Calculated properties

formula, symmetry, theory, formation energy from the elements [eV per atom]
MnSi2, P4/mmm, OFR2, -0.31